DFT results

At the r2SCAN level, CaIn (No. 221) shows a reflectance at 555 nm of 59 %, a transmittance of daylight through a film 10 nm thick of 39 %, a contrast of the reflectance between polarisations at 555 nm of 0 points and a ratio of the second-greatest to the greatest of the three principal plasma energies of 1.